bare Si0.5Ge0.5(100), with buckled dimers (p(2×2)), surface Ge atom (bonded to 3 Si, and to Al of the adsorbate; 0.3 Å below the adsorbate-free surface's top heavy atom) beside reacted AlMe3 (split into C2H6Al (on Ge and Si) and CH3 (on Si)), coverage 0.82 per nm² | r2SCAN+rVV10 (remark: one random arrangement of the alloy; other products may be lower) | shortest Ge–Si bond: 2.42 angstrom | distance from Ge to its farthest bonded Si neighbor: 2.57 angstrom | Ge–Al bond length to the adsorbate: 2.40 angstrom